Compound; Space group; Case; Method; Remark; Result
L21 VFe2Al; -; -; PW91; -; density of states within about 0.4 eV of the Fermi energy 0.287 states/eV per atom
rock-salt nickelous oxide; -; antimony atom occupying a nickel lattice site (Sb(Ni)), sublattice concentration 1/16; PBEsol; not the ground state; "density of states within about 0.4 eV of the Fermi energy 0.738 states/eV per atom; spin polarization near E_F -36.69 %; net spin magnetic moment per cell 23.5 Bohr magnetons; highest spin moment of any atom 1.336 Bohr magnetons"
ordered Zr0.5Ti0.5N; No. 6; hafnium atom occupying a titanium lattice site (Hf(Ti)) (site 1 of 3), sublattice concentration 1/6; r2SCAN; -; density of states within about 0.4 eV of the Fermi energy 0.397 states/eV per atom
CsCl-type YCu; -; neutral copper-on-yttrium antisite defect (Cu(Y)), 32-atom simulation cell; PBE; -; density of states within about 0.4 eV of the Fermi energy 0.726 states/eV per atom